copper (Cu) (Fm-3m) | SevenNet-l3i5 (machine-learned potential) | polycrystalline longitudinal elastic wave velocity vl: 4.833 km/s | transverse wave speed cT in a polycrystalline solid: 2.121 km/s | elastic-constant Debye temperature TD: 313.2 K; vs measured: longitudinal speed of sound = 5.01 km/s (298 K), transverse speed of sound = 2.27 km/s (approximate), Debye temperature = 343 K (calorimetric, low temperature)
Sr₂CdWO₆ (Pmmn) | DFT-LDA (remark: doubtful: it includes the strain energy of another functional's geometry) | energy difference ΔE with respect to the I4/m phase: 63.11 meV/atom
Co₃NiSiPb (P3m1), -1.5% strain along [0001], no Poisson relaxation | r2SCAN+rVV10 | net magnetization: 0.60 μB/atom
B1 sodium chloride, at the lattice parameters of AgCl | GW (G0W0 from PBE) | calculated minimum vertical band gap: 8.271 eV; vs measured: unstrained NaCl (Fm-3m): band gap = 8.97 eV
Nb₂S₅ (Cmmm) | DFT (PBEsol) | total density of states (TDOS) at EF: 0.635 states/eV per atom
PbHgTe₂ (R-3m), under 1 GPa | PET-OMat-S (machine-learned potential) | average volume per atom: 31.4 Å³/atom
CsPbBr2I (Imma), C2/m order | PET-OMat-S (machine-learned potential) | bulk modulus B0: 18 GPa
Sn₄As₃ (R-3m), +3.6% strain along [1-100], no Poisson relaxation | DFT (PBEsol) | E_strain: 9.333 meV/atom | applied uniaxial stress (σ > 0 for tension): 3.185 GPa